formula	system	functional	remark	core-level Ti 2p3/2 binding energy (from the vacuum level of the adsorbate-free surface, calibrated to one measured line) [eV]
pristine (101) facet of anatase TiO2	surface Ti atom (bonded to 5 O, and to F of the adsorbate; 0.6 Å below the adsorbate-free surface's top heavy atom) beside reacted ClF3 (split into ClF2 (on O) and F (on Ti)), at a coverage of 0.86/nm²	r2SCAN ΔSCF on r2SCAN+rVV10 geometries	its lab check passed, but had no case like this; its calibration, in a metal, may not carry over; other products may be lower; less sure, as electrons probably drifted into a level that the hole pulls down; less sure for a transition metal in a compound	463.73